Computed values

GaInO$_3$ [P6$_1$, No. 169] by GLLB-SC -> calculated direct band gap 4.424 eV; vs measured: GaInO3 (β-Ga2O3 type, C2/m): band gap 3.3 eV (approximate)
Ce$_2$CuRuSi$_2$ [P$\bar{4}$m2, No. 115] by PBEsol -> calculated density 7.510 g/cm3, avg. NN distance r$_{NN}$ 2.630 angstrom, lattice constant a 4.055 angstrom, unit-cell edge length c 6.736 angstrom, Cu-site bond length averaged over the 4 nearest neighbours 2.436 angstrom